We ran r2SCAN on low-density amorphous InGaZnO$_4$ (mass density 5.53 g/cm³) containing an H_i defect (defect charge -1, H bridging Ga and Zn at 1.61 and 1.71 Å respectively, H to nearest O 2.35 Å) (remark: a learned potential made the glass; this method's wavenumbers just missed their lab check) and found that its highest harmonic wavenumber of H is 1865 cm-1 and its Bader charge of H is -0.44 e.